Relaxed structures from a DFT study of C on N's site next to Mg on B's site in BN (F-43m)

They can include metastable forms and reference structures, such as a clean host or a free molecule. Learned potentials proposed many of the starting structures, and made any amorphous part.

A periodic cell (B127CMgN127, charge +1, net moment 1 μB), relaxed in HSE06:
256
Lattice="-7.1926 7.1926 7.1926 7.1926 -7.1926 7.1926 7.1926 7.1926 -7.1926" pbc="T T T"
B 7.168 5.461 -5.432
N 8.055 4.618 -4.567
N 4.499 4.495 -4.496
N 6.279 6.32 -4.502
N 4.492 8.098 -4.492
B 3.601 3.593 -3.595
B 5.396 5.399 -3.603
B 3.598 7.195 -3.594
N 11.674 2.705 -2.696
N 2.698 4.496 -2.698
N 6.312 4.494 -2.708
N 4.497 6.295 -2.699
N 2.697 8.093 -2.695
N 4.489 9.89 -2.694
Mg 7.35 1.968 -1.958
B 1.8 3.595 -1.801
B 5.381 3.613 -1.779
B 9.094 3.678 -1.824
B 3.591 5.399 -1.802
B 7.202 5.397 -1.809
B 5.4 7.189 -1.806
B 3.593 8.992 -1.8
N 2.699 2.699 -0.904
N 9.907 2.699 -0.899
N 4.476 4.52 -0.901
N 8.101 4.497 -0.917
N 2.692 6.297 -0.902
N 6.297 6.293 -0.904
N 0.903 8.097 -0.892
N 4.495 8.087 -0.9
N 2.693 9.891 -0.894
N 6.196 2.812 -0.782
B 3.599 0.008 -0.006
B 1.799 1.804 -0.007
B 5.383 1.823 0.008
B 9.017 1.811 0.027
B 3.592 3.598 0
B 7.167 3.624 0.02
B 1.796 5.384 -0.007
B 5.396 5.396 -0.002
B 0.001 7.19 -0.002
B 3.606 7.169 -0.022
B 1.793 9.006 0
B 5.408 8.973 -0.014
B 3.576 10.792 0.003
N 0.894 -0.865 0.874
N 4.495 -0.896 0.899
N 11.689 -0.9 0.901
N 2.698 0.909 0.892
N 6.298 0.899 0.899
N 9.909 0.887 0.919
N 0.898 2.698 0.894
N 4.476 2.702 0.92
N 8.094 2.698 0.899
N 2.694 4.492 0.897
N 6.296 4.526 0.925
N 0.9 6.275 0.886
N 4.496 6.292 0.898
N 2.695 8.089 0.908
N 6.293 8.087 0.899
N 0.898 9.899 0.908
N 4.468 9.88 0.926
N 2.691 11.692 0.909
B 3.725 8.829 1.667
B 3.594 -1.783 1.799
B 7.184 -1.811 1.815
B 10.791 -1.801 1.801
B 1.798 0.023 1.785
B 5.394 0.005 1.799
B 8.993 -0.008 1.813
B 12.58 0.014 1.797
B -0.002 1.803 1.794
B 3.591 1.806 1.802
B 7.194 1.797 1.798
B 10.796 1.808 1.809
B 1.795 3.59 1.797
B 5.393 3.599 1.802
B 8.991 3.601 1.799
B -0.006 5.37 1.785
B 3.597 5.377 1.795
B 7.196 5.403 1.806
B 1.791 7.145 1.786
B 5.415 7.169 1.787
B -0.005 8.983 1.79
B 1.736 10.863 1.796
N 4.484 -2.694 2.703
N 8.09 -2.702 2.705
N 2.705 -0.868 2.688
N 6.293 -0.898 2.701
N 9.893 -0.903 2.703
N 0.897 0.909 2.693
N 4.501 0.909 2.696
N 8.095 0.897 2.698
N -0.903 2.697 2.698
N 2.692 2.697 2.702
N 6.298 2.699 2.695
N 9.887 2.698 2.698
N 0.895 4.484 2.696
N 4.496 4.492 2.7
N 8.092 4.498 2.698
N -0.912 6.246 2.666
N 2.699 6.27 2.693
N 6.295 6.299 2.703
N 0.891 8.024 2.666
N 4.483 8.089 2.698
N -0.898 9.89 2.676
N 2.425 10.086 2.969
B 0.02 10.864 3.488
B 7.192 -3.596 3.604
B 5.398 -1.784 3.605
B 8.991 -1.801 3.602
B 1.806 -1.729 3.586
B -0.005 0.016 3.591
B 3.607 0.022 3.596
B 7.195 0.003 3.6
B -1.8 1.803 3.599
B 1.795 1.803 3.598
B 5.4 1.803 3.595
B 8.991 1.799 3.597
B -0.006 3.591 3.599
B 3.596 3.589 3.597
B 7.196 3.596 3.594
B 10.782 3.595 3.597
B -1.814 5.376 3.591
B 1.794 5.37 3.595
B 5.401 5.384 3.597
B 8.988 5.395 3.595
B -0.045 7.131 3.568
B 3.606 7.144 3.596
B 1.808 8.782 3.575
B -1.813 8.966 3.575
B 3.596 -3.522 3.658
C 1.323 10.127 4.073
N -0.993 7.962 4.379
N 8.09 -4.495 4.493
N 6.291 -2.694 4.497
N 2.768 -2.573 4.531
N 0.899 -0.875 4.493
N 4.519 -0.866 4.5
N 8.093 -0.897 4.498
N -0.902 0.905 4.496
N 2.7 0.909 4.497
N 6.304 0.909 4.497
N 0.894 2.696 4.5
N 4.499 2.698 4.496
N 8.093 2.698 4.496
N -0.908 4.486 4.5
N 2.697 4.485 4.497
N 6.298 4.493 4.494
N 9.881 4.49 4.497
N -2.723 6.264 4.493
N 0.894 6.266 4.498
N 4.504 6.276 4.492
N 2.721 8.024 4.501
N 6.284 8.097 4.491
N -2.69 9.886 4.495
B 7.191 -5.389 5.39
B 5.395 -3.587 5.401
B 7.194 -1.796 5.396
B 3.631 -1.73 5.418
B 1.801 0.016 5.398
B 5.409 0.018 5.397
B 8.989 0.005 5.395
B -0.002 1.799 5.396
B 3.599 1.802 5.396
B 7.197 1.804 5.396
B -1.808 3.594 5.399
B 1.795 3.589 5.399
B 5.4 3.592 5.392
B 8.985 3.599 5.392
B -3.61 5.387 5.394
B -0.008 5.379 5.401
B 3.608 5.368 5.391
B 7.192 5.398 5.391
B 1.823 7.122 5.4
B -1.812 7.177 5.37
B 5.396 7.19 5.392
B -3.591 8.99 5.392
B 3.602 8.983 5.398
N 8.089 -6.283 6.282
N 6.289 -4.494 6.289
N 4.504 -2.684 6.299
N 8.092 -2.701 6.288
N 2.702 -0.872 6.307
N 6.299 -0.895 6.294
N 0.896 0.905 6.295
N 4.5 0.907 6.296
N -0.908 2.695 6.302
N 2.696 2.697 6.296
N 6.297 2.7 6.295
N -2.707 4.487 6.304
N 0.894 4.485 6.303
N 4.499 4.488 6.292
N 8.09 4.5 6.294
N -4.498 6.296 6.292
N -0.9 6.283 6.296
N 2.72 6.252 6.31
N 6.291 6.299 6.286
N -2.693 8.095 6.287
N 4.494 8.086 6.292
N 1.045 7.935 6.435
B 7.191 -7.174 7.177
B 5.394 -5.392 7.191
B 3.607 -3.588 7.199
B 7.192 -3.6 7.187
B 1.804 -1.791 7.19
B 5.4 -1.796 7.195
B 0.007 -0.004 7.187
B 3.596 0.013 7.199
B 1.795 1.8 7.195
B 5.396 1.8 7.193
B -0.006 3.591 7.203
B 3.598 3.59 7.193
B 7.186 3.606 7.189
B -5.402 5.41 7.186
B -1.806 5.392 7.197
B 1.8 5.369 7.207
B 5.393 5.396 7.185
B -0.009 7.166 7.215
B 3.607 7.183 7.199
N 6.289 -6.285 8.086
N 4.496 -4.495 8.092
N 2.697 -2.696 8.088
N 6.294 -2.708 8.083
N 0.9 -0.897 8.09
N 4.492 -0.9 8.088
N 2.691 0.906 8.092
N 6.294 0.894 8.089
N 0.894 2.696 8.098
N 4.494 2.698 8.088
N -0.912 4.487 8.102
N 2.7 4.485 8.1
N 6.286 4.51 8.081
N 0.905 6.263 8.119
B 5.393 -3.599 8.99
B 3.593 -1.798 8.989
B 1.797 0.002 8.989
B 5.386 -0.011 8.982
B 0.002 1.798 8.995
B 3.588 1.798 8.985
B -1.804 3.597 9.011
B 1.798 3.591 9
B 5.39 3.599 8.98
N 4.486 -2.707 9.886
N 2.691 -0.902 9.886
N 0.896 0.9 9.89
N 4.474 0.893 9.866
N -0.906 2.697 9.894
N 2.697 2.697 9.892
B 0 0.006 10.791
B 3.588 -0.007 10.784
B -1.8 1.812 10.794
B 1.8 1.798 10.79
N 0.896 -0.896 11.686
N 2.697 0.898 11.685
B 1.797 0.005 12.583

A periodic cell (B127CMgN127), relaxed in HSE06:
256
Lattice="-7.1926 7.1926 7.1926 7.1926 -7.1926 7.1926 7.1926 7.1926 -7.1926" pbc="T T T"
N 8.087 6.296 -6.29
B 7.179 5.426 -5.382
N 8.067 4.526 -4.465
N 6.285 6.305 -4.488
B 7.179 3.609 -3.565
B 5.384 5.404 -3.587
N 4.489 2.698 -2.692
N 8.087 2.701 -2.695
N 6.285 4.503 -2.685
N 4.49 6.298 -2.692
B 3.59 1.796 -1.793
B 7.19 1.798 -1.794
B 10.789 1.798 -1.797
B 5.387 3.598 -1.789
B 8.99 3.598 -1.794
B 3.589 5.4 -1.791
B 7.191 5.401 -1.789
B 5.388 7.199 -1.791
B 3.613 9.023 -1.816
N 2.824 10.039 -1.027
N 0.9 0.898 -0.897
N 4.494 0.899 -0.899
N 8.093 0.902 -0.9
N 11.687 0.899 -0.899
N 2.695 2.696 -0.898
N 6.292 2.697 -0.898
N 9.887 2.695 -0.9
N 4.493 4.494 -0.896
N 8.091 4.496 -0.898
N 2.691 6.294 -0.893
N 6.294 6.295 -0.896
N 4.494 8.097 -0.893
B 3.596 0.001 -0.001
B 7.196 0.004 -0.001
B 10.783 0.005 -0.002
B 1.797 1.798 0
B 5.393 1.798 0.001
B 8.99 1.798 0
B 0 3.596 -0.001
B 3.595 3.596 0.002
B 7.195 3.593 0.003
B 10.784 3.592 -0.001
B 1.798 5.394 0
B 5.404 5.384 0.006
B 3.613 7.175 0.032
Mg 1.739 9.049 0.059
N 4.5 -0.893 0.896
N 8.092 -0.899 0.897
N 11.681 -0.893 0.9
N 2.694 0.898 0.897
N 6.294 0.9 0.898
N 9.888 0.9 0.898
N 0.9 2.696 0.897
N 4.494 2.696 0.898
N 8.093 2.695 0.898
N 11.687 2.696 0.897
N 2.699 4.492 0.901
N 6.301 4.487 0.899
N 9.888 4.494 0.897
N 0.9 6.287 0.897
N 4.524 6.264 0.906
N 2.824 7.964 1.049
C 0.632 10.156 1.166
B 3.608 -1.791 1.796
B 10.779 -1.792 1.799
B 1.797 0.004 1.8
B 5.393 0.001 1.793
B 8.988 0.001 1.798
B 12.58 0.01 1.799
B 0.002 1.801 1.795
B 3.592 1.797 1.794
B 7.193 1.797 1.798
B 10.787 1.8 1.798
B 1.799 3.596 1.797
B 5.398 3.591 1.798
B 8.991 3.595 1.798
B 0.003 5.392 1.794
B 3.605 5.381 1.806
B 7.197 5.39 1.798
B 1.834 7.154 1.828
B 5.407 7.183 1.806
B -0.044 8.936 1.842
B 3.634 8.954 1.828
B 1.852 10.832 1.841
N 11.675 -2.69 2.705
N 2.696 -0.897 2.698
N 6.288 -0.905 2.688
N 9.886 -0.898 2.696
N 0.899 0.9 2.698
N 4.485 0.898 2.686
N 8.089 0.897 2.694
N 11.686 0.902 2.696
N -0.891 2.697 2.689
N 2.695 2.696 2.696
N 6.292 2.694 2.693
N 9.891 2.699 2.694
N 0.901 4.492 2.697
N 4.501 4.486 2.702
N 8.094 4.496 2.693
N -0.898 6.291 2.696
N 2.704 6.255 2.734
N 6.302 6.288 2.702
N 0.899 8.076 2.714
N 4.533 8.084 2.734
N -0.931 9.914 2.728
N 2.712 9.889 2.714
B 3.608 -3.598 3.604
B 10.779 -3.595 3.603
B 1.811 -1.779 3.616
B 5.393 -1.803 3.592
B 8.984 -1.808 3.586
B -0.002 0.009 3.603
B 3.594 0.002 3.594
B 7.184 -0.01 3.583
B 10.781 0.007 3.602
B -1.789 1.804 3.586
B 1.798 1.8 3.597
B 5.38 1.793 3.58
B 8.99 1.798 3.596
B 0.004 3.597 3.592
B 3.595 3.591 3.597
B 7.196 3.592 3.594
B -1.794 5.395 3.592
B 1.803 5.378 3.61
B 5.398 5.39 3.597
B 0.001 7.181 3.604
B 3.606 7.182 3.608
B -1.819 8.977 3.616
B 1.799 8.989 3.601
N 4.5 -4.498 4.501
N 8.092 -4.497 4.496
N 2.696 -2.697 4.498
N 6.288 -2.707 4.489
N 9.886 -2.699 4.497
N 0.898 -0.894 4.501
N 4.486 -0.905 4.49
N 8.084 -0.929 4.466
N -0.899 0.902 4.497
N 2.696 0.899 4.496
N 6.256 0.891 4.457
N 9.883 0.905 4.496
N -2.668 2.704 4.466
N 0.9 2.696 4.496
N 4.489 2.695 4.49
N 8.093 2.695 4.489
N -0.89 4.5 4.489
N 2.697 4.484 4.505
N 6.294 4.494 4.493
N -2.692 6.302 4.49
N 0.901 6.288 4.501
N 4.5 6.288 4.504
N -4.497 8.092 4.496
N -0.901 8.092 4.498
N 2.698 8.09 4.498
B 7.196 -5.395 5.398
B 5.393 -3.601 5.395
B 8.988 -3.597 5.395
B 3.594 -1.801 5.396
B 7.184 -1.812 5.385
B 1.799 0.005 5.4
B 5.382 -0.011 5.384
B 8.958 -0.018 5.377
B -0.001 1.8 5.395
B 3.595 1.798 5.394
B 7.162 1.761 5.356
B -1.785 3.605 5.384
B 1.798 3.592 5.398
B 5.386 3.594 5.382
B 9.027 3.626 5.356
B -3.586 5.406 5.384
B 0.004 5.395 5.395
B 3.594 5.392 5.396
B 7.194 5.402 5.382
B -5.395 7.193 5.394
B -1.797 7.194 5.396
B 1.798 7.192 5.395
B 5.396 7.194 5.396
N 7.942 0.771 6.166
N 6.294 -4.497 6.295
N 4.485 -2.708 6.293
N 8.089 -2.701 6.291
N 2.696 -0.899 6.294
N 6.256 -0.937 6.286
N 0.899 0.9 6.295
N 4.492 0.897 6.292
N -0.896 2.699 6.291
N 2.697 2.695 6.296
N 6.276 2.696 6.278
N -2.66 4.532 6.286
N 0.9 4.494 6.295
N 4.492 4.496 6.294
N 8.092 4.512 6.278
N -4.494 6.296 6.292
N -0.889 6.303 6.293
N 2.696 6.294 6.294
N 6.292 6.296 6.294
B 7.148 3.64 7.139
B 7.19 -7.189 7.193
B 5.393 -5.393 7.192
B 1.798 -1.798 7.194
B 5.38 -1.815 7.187
B -0.001 0.001 7.195
B 3.595 -0.001 7.192
B 7.162 -0.039 7.156
B -1.799 1.798 7.192
B 1.797 1.798 7.193
B 5.389 1.796 7.191
B -3.559 3.626 7.156
B 0 3.595 7.191
B 3.592 3.598 7.193
B -5.394 5.399 7.191
B -1.782 5.408 7.187
B 1.796 5.395 7.192
B 5.374 5.414 7.179
N 6.292 -6.293 8.091
N 6.292 -2.701 8.089
N 0.9 -0.899 8.091
N 4.489 -0.904 8.089
N -0.896 0.897 8.094
N 2.697 0.901 8.09
N 6.276 0.883 8.091
N -2.692 2.695 8.089
N 0.899 2.695 8.09
N 4.492 2.701 8.095
N -4.48 4.512 8.091
N -0.896 4.496 8.089
N 2.695 4.496 8.091
N 6.261 4.527 8.115
B 5.398 -3.596 8.986
B 3.595 -1.798 8.986
B 1.798 0.004 8.987
B 5.386 -0.012 8.989
B 0 1.797 8.99
B 3.592 1.798 8.992
B -1.797 3.592 8.987
B 1.795 3.593 8.988
B 5.362 3.609 9.003
B -0.001 5.39 8.986
N 4.501 -2.693 9.88
N 2.697 -0.889 9.879
N 0.9 0.9 9.889
N 4.492 0.899 9.891
N -0.896 2.694 9.89
N 2.695 2.697 9.891
N -2.696 4.494 9.888
N 0.898 4.487 9.881
B 3.605 -3.588 10.775
B 1.803 -1.785 10.772
B 0.004 0.001 10.79
B 3.594 0.001 10.787
B -1.782 1.793 10.802
B 1.796 1.798 10.789
B -0.001 3.591 10.785
N 2.704 -2.661 11.65
N 0.901 -0.893 11.683
N -0.889 0.898 11.698

A periodic cell (B127CMgN127), relaxed in HSE06:
256
Lattice="-7.1926 7.1926 7.1926 7.1926 -7.1926 7.1926 7.1926 7.1926 -7.1926" pbc="T T T"
N 8.09 6.285 -6.284
N 6.296 8.087 -6.292
B 5.411 7.191 -5.389
B 7.25 5.397 -5.322
N 4.502 4.492 -4.489
N 6.296 6.286 -4.489
N 4.503 8.083 -4.502
N 8.124 4.568 -4.375
B 3.588 3.592 -3.58
B 5.391 5.397 -3.579
B 3.594 7.195 -3.59
B 7.182 3.607 -3.53
N 4.47 2.694 -2.664
N 8.088 2.7 -2.675
N 11.684 2.698 -2.696
N 2.694 4.494 -2.694
N 6.283 4.506 -2.666
N 4.492 6.296 -2.691
B 3.58 1.798 -1.78
B 7.188 1.796 -1.784
B 10.782 1.805 -1.803
B 5.38 3.599 -1.775
B 8.993 3.601 -1.784
B 3.587 5.402 -1.788
B 7.19 5.408 -1.775
B 5.386 7.202 -1.788
B 3.603 9.022 -1.81
N 2.805 10.021 -1.019
N 0.894 0.892 -0.893
N 4.489 0.897 -0.891
N 8.094 0.899 -0.894
N 2.685 2.696 -0.889
N 6.289 2.697 -0.889
N 9.89 2.695 -0.894
N 4.488 4.498 -0.888
N 8.092 4.499 -0.889
N 2.688 6.298 -0.895
N 6.291 6.301 -0.888
N 4.491 8.1 -0.895
B 0.004 -0.001 0.015
B 3.593 -0.001 0.002
B 7.194 0 0.002
B 1.792 1.798 0.006
B 5.39 1.797 0.005
B 8.992 1.797 0.001
B 3.588 3.599 0.007
B 7.194 3.594 0.006
B 10.789 3.594 0.002
B 1.794 5.403 -0.001
B 5.397 5.391 0.01
B 3.6 7.189 0.028
B 5.386 8.995 -0.001
Mg 1.653 9.135 0.144
N 4.495 -0.894 0.898
N 2.691 0.898 0.901
N 6.293 0.897 0.899
N 9.897 0.891 0.897
N 0.896 2.697 0.9
N 4.49 2.697 0.9
N 8.096 2.693 0.899
N -0.898 4.495 0.898
N 2.693 4.497 0.902
N 6.299 4.49 0.9
N 0.896 6.296 0.896
N 4.516 6.273 0.906
N 2.805 7.983 1.025
C 0.48 10.309 1.128
N -0.641 11.43 1.09
B 3.598 -1.789 1.798
B 1.802 0.002 1.808
B 5.391 -0.002 1.793
B 8.993 -0.008 1.797
B 0.005 1.802 1.8
B 3.59 1.798 1.795
B 7.195 1.792 1.795
B 10.797 1.796 1.797
B -1.791 3.599 1.794
B 1.795 3.6 1.797
B 5.395 3.593 1.795
B 8.996 3.594 1.795
B 0.002 5.402 1.793
B 3.597 5.391 1.802
B 7.195 5.393 1.795
B 1.823 7.177 1.816
B 5.397 7.191 1.802
B 3.611 8.966 1.816
B -0.107 9.015 1.866
B -1.801 10.731 1.871
B 1.773 10.895 1.866
N 2.7 -0.888 2.711
N 6.287 -0.908 2.685
N 9.898 -0.907 2.691
N 0.899 0.9 2.702
N 4.485 0.9 2.686
N 8.094 0.891 2.688
N -0.89 2.698 2.691
N 2.691 2.699 2.695
N 6.293 2.694 2.687
N 9.898 2.695 2.688
N 0.898 4.497 2.698
N 4.495 4.491 2.696
N 8.095 4.496 2.687
N -0.9 6.3 2.695
N 2.695 6.269 2.728
N 6.297 6.294 2.696
N -2.709 8.088 2.711
N 0.887 8.111 2.696
N 4.52 8.094 2.728
N 2.677 9.902 2.696
N -0.972 9.857 2.818
B 3.591 -3.591 3.597
B 5.389 -1.803 3.592
B 8.986 -1.809 3.589
B 0.004 0.008 3.613
B 3.596 0.005 3.597
B 7.186 -0.015 3.578
B -1.787 1.803 3.589
B 1.797 1.802 3.6
B 5.382 1.791 3.573
B 8.996 1.792 3.589
B 0.003 3.601 3.594
B 3.59 3.594 3.588
B 7.2 3.589 3.58
B -1.794 5.4 3.592
B 1.796 5.389 3.603
B 5.394 5.394 3.582
B -0.006 7.198 3.597
B 3.594 7.194 3.597
B 1.786 9.002 3.594
B 1.819 -1.762 3.661
B -1.835 8.969 3.661
N 6.26 0.886 4.448
N 8.088 -4.497 4.498
N 2.708 -2.691 4.521
N 6.286 -2.705 4.49
N 0.902 -0.874 4.529
N 4.488 -0.903 4.493
N 8.086 -0.927 4.465
N -0.898 0.902 4.498
N 2.697 0.906 4.5
N 9.887 0.902 4.491
N -2.67 2.702 4.465
N 0.901 2.7 4.498
N 4.483 2.699 4.479
N 8.097 2.692 4.472
N -0.892 4.502 4.49
N 2.695 4.49 4.502
N 6.291 4.497 4.474
N -2.694 6.3 4.493
N 0.898 6.297 4.496
N 4.495 6.293 4.496
N -0.906 8.081 4.521
N 2.692 8.097 4.494
B 7.171 1.749 5.337
B 5.386 3.589 5.349
B 9.04 3.617 5.337
B 7.2 5.402 5.349
B 7.193 -5.395 5.4
B 5.39 -3.598 5.394
B 8.985 -3.595 5.399
B 3.601 -1.798 5.406
B 7.184 -1.806 5.385
B 1.798 0.016 5.413
B 5.385 -0.01 5.382
B 8.959 -0.007 5.383
B -0.002 1.804 5.399
B 3.595 1.8 5.392
B -1.791 3.605 5.385
B 1.798 3.595 5.4
B -3.587 5.403 5.382
B 0.001 5.399 5.394
B 3.577 5.404 5.374
B -1.798 7.188 5.406
B 1.791 7.199 5.389
B 5.385 7.212 5.374
N 7.96 0.791 6.173
N 6.263 2.69 6.227
N 8.098 4.526 6.227
N 6.292 -4.497 6.295
N 4.491 -2.705 6.299
N 8.086 -2.698 6.292
N 2.699 -0.893 6.301
N 6.26 -0.928 6.287
N 0.9 0.911 6.304
N 4.492 0.901 6.288
N -0.899 2.702 6.292
N 2.704 2.702 6.3
N -2.669 4.528 6.287
N 0.901 4.497 6.295
N 4.505 4.494 6.292
N -4.498 6.296 6.288
N -0.892 6.298 6.299
N 2.697 6.294 6.29
N 6.294 6.283 6.292
N 4.494 8.092 6.29
B 7.185 3.604 6.98
B 5.276 5.512 7.044
B 5.396 -5.391 7.194
B 7.192 -3.593 7.192
B 1.799 -1.794 7.198
B 5.385 -1.808 7.19
B -0.003 0.007 7.199
B 3.597 0.002 7.194
B 7.167 -0.019 7.157
B 1.798 1.803 7.199
B 5.39 1.795 7.184
B -3.578 3.621 7.157
B -0.004 3.597 7.192
B 3.597 3.592 7.208
B -5.391 5.399 7.184
B -1.789 5.403 7.19
B 1.794 5.392 7.194
B 3.583 7.206 7.177
N 4.5 -4.498 8.091
N 2.699 -2.698 8.091
N 0.899 -0.894 8.093
N 4.49 -0.899 8.091
N -0.901 0.903 8.095
N 2.698 0.905 8.093
N 6.269 0.9 8.092
N -2.701 2.7 8.089
N 0.899 2.7 8.092
N 4.503 2.698 8.101
N -4.497 4.519 8.092
N -0.9 4.494 8.09
N 2.701 4.493 8.093
N 0.902 6.289 8.091
N 4.521 6.267 8.084
B 3.598 -1.795 8.986
B 1.798 0.006 8.987
B 5.385 -0.002 8.991
B -0.004 1.801 8.99
B 3.594 1.794 9
B -1.806 3.594 8.986
B 1.794 3.591 8.993
B -0.004 5.387 8.987
B 3.597 5.378 8.996
N 4.504 -2.691 9.878
N 2.696 -0.889 9.879
N 0.897 0.905 9.887
N -0.901 2.697 9.891
N 2.696 2.697 9.895
N -2.704 4.495 9.888
N 0.898 4.486 9.883
B 3.611 -3.59 10.771
B 1.805 -1.786 10.765
B 0.002 0.006 10.78
B 3.59 0 10.79
B -1.793 1.8 10.796
B 1.794 1.798 10.792
B -0.005 3.593 10.787
N 2.71 -2.664 11.64
N 0.897 -0.887 11.671
N -0.894 0.901 11.694
N 2.69 0.899 11.693
B 1.796 0.001 12.585
